Computed values

crystal; space group; functional; largest local moment [μ_B]; μ_0M_s [T]; magnitude of the spin polarisation P at the Fermi energy [%]; energy gain of the FM state over the most stable alternative spin configuration [meV per magnetic atom]
FeNi3Pd2; C2/m; r²SCAN; 3.31; 0.94; 66; 29